Formula  Symmetry  Case  Theory  Remark  Result
tetragonal Zr-Cr-Zn compound Zr₂CrZn  P4/mmm  (110) face, 11.5-Å-thick slab  HSE06  doubtful: it includes the strain energy of another functional's geometry  surface energy 0.54 J/m²
Ti3CuZn2  P4/mmm  (110) surface, 5.9 Å film  r2SCAN  -  density of states within about 0.2 eV of the Fermi level 1.246 states/eV per atom
orthorhombic indium gallium phosphide (InGa₅P₆)  Pmm2  point defect Al_{Ga} (site 1 of 3), with 5% aluminum  HSE06  -  computed widest gap near the Fermi level 2.160 eV; computed gap between filled and empty levels 2.160 eV
tetragonal Ir-Pd compound IrPd₈  I4/mmm  (001) face, 5.8-Å-thick slab  vdW-DF2  doubtful: it includes the strain energy of another functional's geometry  surface energy 1.13 J/m²